monoclinic strontium disulfide (SrS₂) in #15 / r2SCAN / calculated density: 3.27 g cm⁻³ / atomisation energy per atom: 4.18 eV atom⁻¹
GaIn₃P₂As₂ on AlGa₃As₂Sb₂ (ε = −0.2%) with cation-first stacking / PBEsol / absolute value of the barrier strain: 0.131 %